formula, symmetry, system, method, remark, result
gas-phase ion-pair formation e⁻ + Co(CO)(NO)(NMe3) → Co(CO)(NO)⁻ + NMe3⁺ + e⁻, -, -, PBE0-D3(BJ)//ωB97X-D3(BJ), not checked against measurements, thermochemical threshold at 0 K 7.28 eV
MgO, Fm-3m, "Sn on Mg's site, charge +1, spin 1/2, about Oh symmetry, nucleus: Mg with 6 O at 2.06 to 2.11 Å, 4.25 Å from the atom with the most spin, mean of 6 alike", r2SCAN on HSE06 geometries, this charge is never the stable one; the isotropic part lacks core polarization, isotropic part of the ²⁵Mg hyperfine tensor -5.64 MHz; axial component b of the ²⁵Mg hyperfine tensor (A_∥ = A_iso + 2b) -0.37 MHz
(0001) surface of β-Si3N4 bearing 6.0 NH2 and 6.0 NH per square nanometer, -, "band of the rock of CH3 bonded to Si (mixed with the Si-N stretch of NH2 bonded to Si; the highest in wavenumber of 3 such; 3 modes per cell) at the reacting site after the step N-H* + SiMe3Cl → N-SiMe3* + HCl, 1.5 nm² surface cell", PBEsol, such values missed their lab check in r2SCAN+rVV10; the product may have lower forms, intensity-weighted harmonic frequency ΣI_iω_i/ΣI_i 830 cm^-1
hcp Ru (10-13)[1-210] symmetrical tilt grain boundary containing Cl, -, "replacing Ru, 4.5 solute atoms per nm²", r2SCAN + Landauer transport, this method missed its lab check on pure metals' clean boundaries; may not be converged, additional specific resistance due to the solute 0.289 fΩ m²; areal resistance 0.607 fΩ m²; average electron reflection coefficient 51.7 %; G/A (Landauer) 0.8509 ×10¹⁵ S/m²
tetragonal BaTiO3, P4mm, "vanadium (V, which isn't a vacancy) on Ti's site", G0W0@r2SCAN + r2SCAN relaxation energies, the perfect host is probably unstable at 0 K; less sure for a partly filled d or f shell; the host's gap is unsure; not converged with the cell's size; not checked against measurements, (+/0) charge transition level above the VBM 2.21 eV
amorphous In-Ga-Zn oxide (In:Ga:Zn = 5:1:6), -, "O atom (neighbours Zn at 1.99 Å (which has 4 O), Zn at 1.99 Å (3 O), Zn at 2.01 Å (4 O), In at 2.29 Å (6 O); 2.37 Å from the defect) at an O vacancy holding two H (charge 0; as two H on metals; the missing O was bonded to 4 Zn; nearest metals Zn at 1.9 Å, Zn at 1.9 Å, Zn at 1.9 Å, Zn at 2.2 Å and Ga at 3.5 Å)", r2SCAN ΔSCF, not checked against measurements; a learned potential made the glass, ΔE_B(O 1s) with respect to the pristine-film O average 0.41 eV
SiH2CH3 on the Si-terminated (111) surface of NiSi2 precovered with 15.6 Ni/nm², -, supercell area of 1.15 nm², r2SCAN+rVV10//rev-vdW-DF2, the same calculation in rev-vdW-DF2 missed its lab check on clean surfaces, "ΔE_f (vs. CH4(g), SiH4(g), H2(g)) -1.91 eV; ΔE_ads relative to the clean surface (positive = weaker adsorption) -1.33 eV"
single O2 molecule on ideal (defect-free) free-standing 2D InSe monolayer, -, -, rev-vdW-DF2 on r2SCAN+rVV10 geometries, "r2SCAN+rVV10 missed its lab check on the few such cases measured; bonds of the sheet break open; one such state, which may not be the lowest", "energy relative to the free gas, dissociated and chemisorbed -3.47 eV"
Si30B8O72 glass (a borosilicate with cation ratio B:Si = 4:15), -, "reaction Si-O + NH3 → Si-NH2 + H-O of one molecule with one Si-O bond, in the product state after cleavage of one typical Si–O bond (length 1.61 Å, Si–O–Si angle 144°, Si center bound to 4 O, departing O to 2 Si)", r2SCAN+rVV10, the glass is a bond-switching model, distance between the attacked Si and the leaving O 2.53 angstrom; internuclear distance r between the attacked silicon and the nitrogen of the attacking molecule 1.68 angstrom; interatomic distance between the reacting molecule's N and the migrating H 3.07 angstrom; distance between the leaving O and the transferred H 0.97 angstrom
hydrogen-passivated Si(100)-2×1 surface with one hydrogen atom on each dimer atom, -, "etch step Br2(g) → Br (held as an anion, near the surface but with no covalent bond to it) + Br (on a further Si and a further Si), with the surface's Si-Si parted (the first reaction of Br2 near the Si-Si back bond of (*Si)2(*SiH)SiBr), cell area 1.18 nm²", RPBE//r2SCAN+rVV10, not checked against measurements, energy of adsorption before reaction (negative = favourable) 0.11 eV; E(product) − E(separated reactants) 0.71 eV
F interstitial in low-density amorphous InGaZnO4 (5.24 g/cm³), -, mean over 3 sites with 2 In + 1 Ga around the defect's anion, HSE06, a learned potential made the glass; not checked against measurements; a lower hop is often missed; one hop doesn't show how mobile it is, "lowest F hopping barrier, q = -1 0.58 eV"
"amorphous Si2N2O with surface densities of 1.7 NH2, 3.4 OH and 3.4 NH per nm²", -, "surface N atom (bonded to 2 H and Si, and to Hf of the adsorbate; donating an H bond to O; 0.5 Å below the adsorbate-free surface's top heavy atom; one of 2 alike) beside intact adsorbed HfF4, coverage 0.85 × 10¹⁴ cm⁻²", r2SCAN ΔSCF on r2SCAN+rVV10 geometries, "its lab check passed, but had no case like this; one small patch, and a learned potential made the glass; the surface is metastable, as it has a lower form", "N 1s binding energy (referenced to the vacuum level of the adsorbate-free surface, calibrated to one measured line) 404.20 eV; XPS chemical shift of N 1s from the substrate component 2.00 eV; initial-state term of ΔE_B(N 1s) relative to the substrate line 1.16 eV; N 1s final-state shift vs. the substrate line 0.84 eV"
Sn substituting for Ti at the (011) twin boundary in C54 TiSi2, -, "substituting on the most compressed Ti site, one solute atom per 1.13 nm², with a the shortest axis and c the longest", r2SCAN, not checked against measurements, segregation energy from substitutional solution in the TiSi2 bulk (negative when the solute is bound) 0.40 eV
"single palladium adatom at an A-type step, with its square microfacet, on Rh(111)", -, -, transition-state theory on PBEsol, the same calculation in r2SCAN+rVV10 missed its lab check on barriers, per-path rate constant for adatom hopping on the terrace at 25 °C 9.4e+09 s⁻¹; per-path rate constant for adatom hopping on the terrace at 100 °C 2.6e+10 s⁻¹
"the aqueous cleavage of the In-O bond of In(OH)2(H2O)-OGa(OH)2(H2O) (a cluster model of an oxide of In, Ga, Zn or Sn, such as IGZO or ITO) by F⁻", -, "3 further explicit waters, etchant at 1 mol/L, a path on which the metal first binds the new group", PBE0-D3(BJ)/SMD//B3LYP-D4, "this method missed its lab check; the metal has fewer neighbors than in many solids, so may react far more easily than its film; the metal may hold too few waters; ωB97M-V's barriers on metals are below measured ones; forms with a further bridge, which can be much lower, were left out", Gibbs free energy of activation ΔG‡ at 25 °C for the greatest climb from the reactants or any previously reached minimum 26.7 kJ/mol; common logarithm of the transition-state theory (TST) rate per bond per second in 1 molar etchant at 25 °C 8.1
"(Y, F) co-substituted perovskite BaZrO3 (1 Y on Zr sites and 1 F on O sites per 8 formula units)", -, "stress-free monoclinic Cm phase, most stable ordering found, pseudocubic frame with a ≤ b ≤ c", PBEsol on r2SCAN+rVV10 geometries, this method missed its lab check, electronic dielectric constant along a 4.70; ε^∞_bb 4.79; optical dielectric constant along the c axis 4.79